With r2SCAN+rVV10, we obtain for K2YNi4Ge4 [I4/mmm, tetragonal] a magnetic moment per atom of 0.00 μB per atom.
With r2SCAN+rVV10, we obtain for HfGe11S24 [P2, monoclinic] a ΔHf of -0.48 eV/atom.
Calculations on Sr-åkermanite (Sr2MgSi2O7) [P-421m] with r2SCAN+rVV10 yield a ΔHf of -3.29 eV/atom. Experimentally, it has a formation enthalpy of -921.74 kcal/mol (298 K).
With DFT (r2SCAN), we obtain for KYHfS4 [Cmcm] a ΔHf of -1.96 eV/atom.
With DFT (r2SCAN), we obtain for PtGeSe [P213] a magnetic moment per atom of 0.00 μB per atom.
Calculations on 4H-gallium(III) arsenide [P6_3mc, hexagonal] with the study of doping limits (r2SCAN, against HSE06's band edges) yield a p-type doping limit above the VBM of -0.89 eV and an n-type doping limit below the CBM of -0.28 eV.
With DFT (r2SCAN), we obtain for Li3AlP2 [Cmce] a volume per atom of 16.3 Å3/atom.
With DFT (r2SCAN), we obtain for KNaTiGeO5 [P1, triclinic] a mass density of 2.70 g/cm^3, a signed distance to the hull of all other phases (positive above) of 100 meV per atom and a cohesion energy of 5.08 eV/atom.
Calculations on Pd13S4 [P-42m, tetragonal] with DFT (r2SCAN) yield a ΔHf of -0.16 eV/atom.
Calculations on K3SrCaY3Mn4O16 [Pm, monoclinic] with DFT (r2SCAN) yield a volume per atom of 12.4 Å3/atom.
With hybrid DFT (HSE06), we obtain for Ag8C31N24S [P1] a calculated band-gap energy of 2.72 eV.
Calculations on MoSi7Se8S7F [P1, triclinic] with r2SCAN+rVV10 (remark: the magnetic order is undecided) yield a magnetic moment per atom of 0.12 μB per atom.
With DFT (r2SCAN), we obtain for Cs2Cd3S4 [Ibam, orthorhombic] a shear modulus G of 13 GPa and an elastic modulus of 32 GPa.
Calculations on NaLiSiB3 [P-3m1, trigonal] with r2SCAN+rVV10 yield a volume per atom of 13.8 Å3/atom.
With DFT (r2SCAN), we obtain for Zr6CuAu2 [Fmmm, orthorhombic] a bulk modulus of 122 GPa.
With Boltzmann equation in r2SCAN, we obtain for CsMgSb [P4/nmm] (temperature: 300) a lattice thermal conductivity (κxx + κyy + κzz)/3 at room temperature (r2SCAN, BTE) of 2.15 W/(m·K), a worst-direction phonon thermal conductivity kph at room temperature (Boltzmann transport, r2SCAN) of 0.80 W/(m·K), a ratio of κL in the most conductive direction to that in the least conductive at room temperature (Boltzmann transport, r²SCAN) of 3.54, a mean relative phonon linewidth at room temperature (BTE, r2SCAN) of 1.60 % and a Wigner coherence term as a fraction of the total lattice thermal conductivity at room temperature (r2SCAN, Boltzmann transport) of 2.00 %.